Simulation summary

Fe4Se3S, sheet / WC (remark: doubtful: the cell and its end members may not have kept one structure) / E_mix (reference: FeS and FeSe sheets of the same type): -4.003 meV atom⁻¹